Computed values

[DFT-r2SCAN] TaCuGa (Amm2, orthorhombic): Ta 5d orbital occupancy per atom = 4.1, centroid of the occupied Ta 5d PDOS (EF = 0) = -1.87 eV, Cu 3d orbital occupancy per atom = 9.6, centroid of the occupied Cu 3d PDOS (EF = 0) = -3.47 eV, Ga 4s orbital occupancy per atom = 1.0, centroid of the occupied Ga 4s PDOS (EF = 0) = -7.58 eV
[r2SCAN+U] Ba₃Cu₃Sc₃InO₁₂ (I222, orthorhombic): opposite-spin valence band edge below the VBM = 0.69 eV, opposite-spin conduction band edge above the CBM = 1.58 eV
[r2SCAN + SOC] Sr₃CeTh₂N₆ (C2/m, monoclinic): spin-orbit-induced spin splitting in the valence band = 0.00 meV, spin-splitting parameter α of the valence band = 0.00 eV Å, CB spin splitting = 0.00 meV, conduction-band spin-splitting coefficient α = 0.00 eV Å
[DFT-r2SCAN] Na₄Pt₃O₈ (R3̄m, rhombohedral): in-plane (ab) hole effective mass = 7.8 mₑ, hole effective mass along c = 3.4 mₑ